First-principles data

r2SCAN+rVV10 predicts that a full inhibitor layer of C6H6 (bound by C6H6 → C6H6*) on bare Ru(0001) (1.57 nm² cell, 2.5 molecules per nm²) has a mean length of the C-Ru bonds to the surface of 2.24 Å, a mean Bader charge of a molecule's largest adsorbed fragment of -0.59 e and a change in the cell's dipole moment from the uninhibited surface (positive if its positive end points outward) of 1.38 e Å.